## CaLaAuSi3 in No. 69
r²SCAN results
formation energy: -0.8 eV/atom

## Ti<sub>4</sub>FeN<sub>2</sub> in Cmcm, orthorhombic
r²SCAN results
formation energy: -1.2 eV/atom

## Sc6PdP2S3 in C2/m
r²SCAN results
formation energy: -1.7 eV/atom

## C19H14Cl2O3 in P21
r²SCAN+rVV10 results
formation energy: -0.2 eV/atom

## LaMn<sub>4</sub>B<sub>4</sub> in P2/c, monoclinic
r²SCAN results
formation energy: -0.3 eV/atom

## Y<sub>3</sub>ZrSb<sub>4</sub> in Cmmm, orthorhombic
r²SCAN+rVV10 results
formation energy: -1.2 eV/atom

## C<sub>8</sub>H<sub>11</sub>BF<sub>4</sub>N<sub>6</sub>O<sub>2</sub> in P-1, triclinic
r²SCAN+rVV10 results
formation energy: -0.8 eV/atom

## TlWH<sub>2</sub>Cl<sub>8</sub> in P-1, triclinic
r²SCAN+U+rVV10 results
formation energy: -0.9 eV/atom

## Mg3Cu4P4 in Immm
r²SCAN results
formation energy: -0.4 eV/atom

## KDySe<sub>2</sub> in R-3m, rhombohedral
r²SCAN+rVV10 results
formation energy: -2.1 eV/atom

## In2UMoO8 in No. 65
r²SCAN+U results
formation energy: -2.4 eV/atom

## Sb<sub>3</sub>Br<sub>2</sub>F<sub>16</sub> in C2/c, monoclinic
r²SCAN+rVV10 results
formation energy: -2.2 eV/atom

## K<sub>3</sub>Ag<sub>2</sub>F<sub>6</sub> in I4/mmm, tetragonal
r²SCAN results
formation energy: -2.2 eV/atom

## Rb<sub>3</sub>La<sub>2</sub>PuS<sub>6</sub> in C2/m, monoclinic
r²SCAN+rVV10 results
formation energy: -2.1 eV/atom

## KScGeTe<sub>3</sub> in P2<sub>1</sub>/m, monoclinic
r²SCAN+rVV10 results
formation energy: -1.0 eV/atom

## C<sub>4</sub>H<sub>20</sub>FO<sub>4</sub>P in I4<sub>1</sub>/a, tetragonal
r²SCAN+rVV10 results
formation energy: -0.7 eV/atom